Simulation summary

[r²SCAN+rVV10] amorphous HfO2 with 6.7 F per nm², N atom (bonded to 2 C and Hf, and to Hf of the surface; one of 2 alike) of intact adsorbed HfCp(NMe2)3, coverage 0.84 per nm² (remark: one small patch, and a learned potential made the glass; the surface is metastable, as it has a lower form): nitrogen–carbon bond length = 1.47 angstrom, nitrogen–hafnium bond length = 2.14 angstrom, adsorbate–substrate bond distance d(N–Hf) = 2.51 angstrom, height h above the top non-H atom of the adsorbate-free slab = -1.2 angstrom